Calculations on the junction between In0.3125Al0.0625Ga0.625As0.6875Sb0.3125 and In0.0625Al0.5625Ga0.375As0.5Sb0.5 grown on InP(001) with HSE06 + spin-orbit coupling yield a conduction band offset ΔEc (positive if lower in the first layer) of 0.691 eV, a valence band offset ΔEv (positive if lower in the second layer) of 0.141 eV, a computed band gap Eg of the first layer of 0.607 eV and a computed band gap Eg of the second layer of 1.44 eV.

With HSE06 + spin-orbit coupling, we obtain for the junction between AlAs1−xSbx (x = 0.125) and GaAs1−xSbx (x = 0.375) grown on AlP0.625Sb0.375(001) a conduction band offset ΔEc (positive if lower in the first layer) of -0.0944 eV, a valence band offset ΔEv (positive if lower in the second layer) of -0.828 eV, a computed band gap Eg of the first layer of 1.74 eV and a computed band gap Eg of the second layer of 0.819 eV.

With HSE06 + spin-orbit coupling, we obtain for the junction between Hg0.375Zn0.625S0.625Se0.375 and HgxZn1−xSe (x = 0.3125) grown on Hg0.3125Zn0.6875Se(110) a conduction band offset ΔEc (positive if lower in the first layer) of 0.102 eV, a valence band offset ΔEv (positive if lower in the second layer) of -0.174 eV, a computed band gap Eg of the first layer of 1.36 eV and a computed band gap Eg of the second layer of 1.29 eV.

With HSE06 + spin-orbit coupling, we obtain for the junction between InxGa1−xP (x = 0.75) and In0.875Al0.125As0.125P0.875 grown on GaAs(001) a conduction band offset ΔEc (positive if lower in the first layer) of 0.0154 eV, a valence band offset ΔEv (positive if lower in the second layer) of -0.0761 eV, a computed band gap Eg of the first layer of 1.61 eV and a computed band gap Eg of the second layer of 1.55 eV.

Calculations on the junction between GaAs1−xPx (x = 0.1875) and AlAs grown on GaAs(001) with HSE06 + spin-orbit coupling yield a conduction band offset ΔEc (positive if lower in the first layer) of -0.0131 eV, a valence band offset ΔEv (positive if lower in the second layer) of 0.525 eV, a computed band gap Eg of the first layer of 1.46 eV and a computed band gap Eg of the second layer of 1.97 eV.

Calculations on the junction between ZnS1−xTex (x = 0.375) and MgS grown on GaAs(001) with HSE06 + spin-orbit coupling yield a conduction band offset ΔEc (positive if lower in the first layer) of 0.416 eV, a valence band offset ΔEv (positive if lower in the second layer) of 2.09 eV, a computed band gap Eg of the first layer of 2.03 eV and a computed band gap Eg of the second layer of 4.53 eV.

Calculations on the junction between GaP1−xSbx (x = 0.1875) and AlAs1−xPx (x = 0.25) grown on GaAs(001) with HSE06 + spin-orbit coupling yield a conduction band offset ΔEc (positive if lower in the first layer) of -0.201 eV, a valence band offset ΔEv (positive if lower in the second layer) of 0.679 eV, a computed band gap Eg of the first layer of 1.46 eV and a computed band gap Eg of the second layer of 1.94 eV.

With HSE06 + spin-orbit coupling, we obtain for the junction between GaSb and GaAs1−xSbx (x = 0.8125) grown on InAs0.6875P0.3125(001) a conduction band offset ΔEc (positive if lower in the first layer) of -0.256 eV, a valence band offset ΔEv (positive if lower in the second layer) of 0.143 eV, a computed band gap Eg of the first layer of 0.662 eV and a computed band gap Eg of the second layer of 0.549 eV.

Calculations on the junction between InxGa1−xN (x = 0.25) and In0.0625Al0.25Ga0.6875N grown on GaN(10−10) with HSE06 + spin-orbit coupling yield a conduction band offset ΔEc (positive if lower in the first layer) of 0.687 eV, a computed band gap Eg of the first layer of 2.43 eV and a computed band gap Eg of the second layer of 3.46 eV.

Calculations on InAs0.25P0.75/InP on InP(110) with HSE06 + spin-orbit coupling yield a conduction band offset ΔEc (positive if lower in the first layer) of 0.0856 eV, a valence band offset ΔEv (positive if lower in the second layer) of 0.185 eV, a computed band gap Eg of the first layer of 1.11 eV and a computed band gap Eg of the second layer of 1.38 eV.

With a dielectric-dependent hybrid + spin-orbit coupling, we obtain for the junction between PbZrO3 and LaxY1−xScO3 (x = 0.5) grown on LaScO3(001) (remark: this method failed a lab check: barrier for electrons) a conduction band offset ΔEc (positive if lower in the first layer) of 1.96 eV.

With a dielectric-dependent hybrid + spin-orbit coupling, we obtain for the junction between CaSnO3 and LaAlxSc1−xO3 (x = 0.5) grown on BaTiO3(001) (remark: this method failed a lab check: barrier for electrons) a conduction band offset ΔEc (positive if lower in the first layer) of 2.22 eV.